DFT results

Calculations on an O atom (bonded to 1 In and 2 Ga; 3.52 Å from the defect) at interstitial H (charge -1; as H on metal; nearest metals Ga at 1.5 Å and In at 3.3 Å) in amorphous InGaZnO4 of low density (4.75 g/cm³) with r2SCAN (remark: such values missed their lab check; a learned potential made the glass; usually not the lowest form at this charge) yield a NQCC C_Q for ¹⁷O of 5.37 MHz and an EFG asymmetry parameter η of 0.36.